CsTlNpSe3 in P21/m, No. 11 by r2SCAN+rVV10 -> me*[010] 5.6 mₑ